{"formula": "rhombohedral Bi2SrPo4", "sg": "R-3m, rhombohedral", "xc": "r2SCAN", "V/N [Å³/atom]": 38.9}
{"formula": "hexagonal PdNiSi", "sg": "P-62m, hexagonal", "xc": "phonons alone in PBEsol, at 300 K", "electron mean free path at room temperature [nm]": 11.7}